Simulation summary

Calculations on rhombohedral SrZrN2(10-14) on an orthorhombic Ca2Sn(100) substrate with r2SCAN+rVV10 yield a work of separation (WoS) of 0.874 J m-2 and a shortest interfacial contact distance of 2.33 Å.

Calculations on CdBr2 on HfSeS with r2SCAN+rVV10 with HSE06 band edges yield an electron barrier from HfSeS into CdBr2 of 1.21 eV.

Calculations on Hf5Sc (P-62m, hexagonal) with r2SCAN yield an average volume per atom of 22.4 Å³/atom.

Calculations on AlC2Ta3 (P6_3/mmc, hexagonal) with r2SCAN yield a ΔH_f of -0.65 eV atom⁻¹.

With r2SCAN+rVV10, we obtain for orthorhombic BaMgF4(010) on a zircon-type CaCrO4(101) substrate a work of separation (WoS) of 0.864 J m-2, a shortest interfacial contact distance of 2.21 Å and an interfacial dipole shift of 1.37 eV.

Calculations on F-43m AlP(110) on Fm-3m K2Pt(111), fit 2 with r2SCAN+rVV10 yield a work of separation (WoS) of 0.272 J m-2, a shortest interfacial contact distance of 3.16 Å and an interfacial dipole shift of 1.51 eV.

With r2SCAN+rVV10 with HSE06 band edges, we obtain for Pt(111) in contact with baddeleyite-structured ZrO2(111) a Schottky barrier Φ_n of 2.12 eV.

Calculations on bcc Li(100) on a fcc Rh(100) substrate with r2SCAN+rVV10 yield a work of separation (WoS) of 3.29 J m-2, a shortest interfacial contact distance of 2.56 Å and a work function difference (Li minus Rh) of -2.10 eV.

Calculations on the rock-salt HoN(100)/rhombohedral Al2O3(0001) heterointerface with r2SCAN+rVV10 with HSE06 band edges (remark: 4f levels left out) yield a hole barrier from HoN into Al2O3 of 4.00 eV and an electron barrier from Al2O3 into HoN of -3.37 eV.

Calculations on hexagonal InGaO3(11-20) on an orthorhombic CaZrO3(010) substrate with r2SCAN+rVV10 yield a work of separation (WoS) of 2.25 J m-2, a shortest interfacial contact distance of 1.98 Å and an interfacial dipole shift of 1.90 eV.

Calculations on MoSi2-type TaNi2(001) on a trigonal Mg3Nb6O11(01-12) substrate with r2SCAN+rVV10 (remark: this method failed a lab check: work of separation) yield a work of separation (WoS) of 2.47 J m-2.

With r2SCAN+rVV10 with HSE06 band edges, we obtain for the orthorhombic Ag2SO4(111)/hexagonal AlN(10-10) heterointerface a hole barrier from Ag2SO4 into AlN of -0.763 eV and an electron barrier from AlN into Ag2SO4 of -3.25 eV.